First-principles data

Within r2SCAN, AgNiY4 (No. 216) is found to have an electrons outside the atoms per formula unit of 0.42.
Within r2SCAN, Al2BiCa8 (No. 71) is found to have a formation energy of -0.27 eV per atom.
F6LiNb (No. 148) was studied in r2SCAN, where its electron mass (in the ab plane) equals 37 m_e and its electron mass (along c) equals 23 m_e.
Ge2MgO6Sr (No. 15) was studied in r2SCAN, where its r2SCAN gap without the coupling equals 4.10 eV.
AsNiP2Si (No. 8) was studied in r2SCAN, where its interband ε2 (3 eV) equals 16 and its interband ε2 (5 eV) equals 13.
Within r2SCAN, FeNiZn (No. 107) is found to have a magnetisation of 1.03 T and a spin polarisation at Fermi level of -40 %.
RbMnP (P4/nmm) was studied in r2SCAN+rVV10, where its electron mass (in the ab plane) equals 1.4 m_e and its electron mass (along c) equals 0.97 m_e.
Within r2SCAN+U, CaO7V2Zr (No. 5) is found to have a field gradient Vzz (Ca) of 3.16 ×10²¹ V/m², a field gradient's asymmetry (Ca) of 0.65, a quadrupole coupling size (Ca) of 3.12 MHz, a highest NQR line (Ca) of 0.639 MHz, a field gradient Vzz (Zr) of -6.74 ×10²¹ V/m² and a field gradient's asymmetry (Zr) of 0.58.
Within r2SCAN, GeRbS3Sc (No. 11) is found to have a r2SCAN gap without the coupling of 1.43 eV.
Within r2SCAN, half-Heusler CoGeNb is found to have an energy above hull of 0.0 meV/atom, a cohesive energy of 5.52 eV/atom and a density of 8.18 g/cm³.
Ga2Pt8Sn (No. 12) was studied in r2SCAN, where its states at Fermi level with spin-orbit coupling equals 0.46 per eV per atom.
Within r2SCAN, Rh2RuZr3 (No. 123) is found to have an elastic constant (C11) of 241 GPa, an elastic constant (C12) of 134 GPa, an elastic constant (C13) of 168 GPa, an elastic constant (C33) of 205 GPa, an elastic constant (C44) of 50.0 GPa and an elastic constant (C66) of 50.2 GPa.
Within r2SCAN+rVV10, NbTe5 (No. 63) is found to have a sizes of spin moments (with spin-orbit coupling, Nb) of 0.36 μB.
Within HSE06, CrF6U (No. 12) is found to have a computed band gap of 2.39 eV.
Within r2SCAN, Cu2LaZn10 (No. 69) is found to have a field gradient Vzz (La) of 7.12 ×10²¹ V/m², a field gradient's asymmetry (La) of 0.63, a quadrupole coupling size (La) of 35.5 MHz, a highest NQR line (La) of 7.28 MHz, a field gradient Vzz (Cu) of -1.51 ×10²¹ V/m² and a field gradient's asymmetry (Cu) of 0.49.
Cs3Sc2Te6Y (No. 12) was studied in r2SCAN+rVV10, where its energy above hull equals 7 meV/atom, its cohesive energy equals 4.05 eV/atom, its density equals 5.08 g/cm³ and its formation energy with spin-orbit coupling equals -1.534 eV/atom.
AsMgRh (No. 189) was studied in r2SCAN, where its interband ε2 (0.5 eV) equals 14, its interband ε2 (0.75 eV) equals 11, its interband ε2 (1 eV) equals 16, its interband ε2 (1.25 eV) equals 19, its interband ε2 (1.5 eV) equals 17 and its interband ε2 (2 eV) equals 13.
Ga3IrSr (No. 63) was studied in r2SCAN, where its mean Bader basin volume (Sr) equals 18.0 Å³, its mean Bader basin volume (Ir) equals 26.6 Å³ and its mean Bader basin volume (Ga) equals 18.5 Å³.
Within r2SCAN+rVV10, Cl6Cs2Sb (No. 141) is found to have a nearest neighbours (Sb–Cl) of 2.43 Å and a nearest neighbours (Cs–Cl) of 3.53 Å.
Ra2SnTe2S2 (P21/m) was studied in r2SCAN+rVV10, where its electrons per atom (filled shells, Sn 5s) equals 1.3, its band centre from the valence band top (filled shells, Sn 5s) equals -8.19 eV, its electrons per atom (filled shells, Sn 5p) equals 2.3, its electrons per atom (filled shells, Te 5s) equals 1.8, its band centre from the valence band top (filled shells, Te 5s) equals -10.18 eV and its electrons per atom (filled shells, Te 5p) equals 4.9.
BaGa2Ni4 (No. 136) was studied in r2SCAN, where its electrons per atom (filled shells, Ba 5p) equals 5.9, its band centre from the Fermi level (filled shells, Ba 5p) equals -13.35 eV, its electrons per atom (filled shells, Ni 3d) equals 8.9, its band centre from the Fermi level (filled shells, Ni 3d) equals -1.83 eV, its electrons per atom (filled shells, Ga 4s) equals 1.5 and its band centre from the Fermi level (filled shells, Ga 4s) equals -6.56 eV.
Within HSE06, C18H14O4S3 (P21) is found to have a computed band gap of 3.44 eV.
Within r2SCAN, La2ScZn3 (P63/mmc) is found to have a field gradient Vzz (La) of 9.47 ×10²¹ V/m², a field gradient's asymmetry (La) of 0.00, a quadrupole coupling size (La) of 47.2 MHz, a highest NQR line (La) of 10.1 MHz, a field gradient Vzz (Sc) of -0.45 ×10²¹ V/m² and a field gradient's asymmetry (Sc) of 0.00.
Within r2SCAN, O6ScTeY (No. 163) is found to have an electrons per atom (filled shells, Te 5p) of 1.2, a band centre from the valence band top (filled shells, Te 5p) of -4.89 eV, an electrons per atom (filled shells, O 2p) of 5.0 and a band centre from the valence band top (filled shells, O 2p) of -1.91 eV.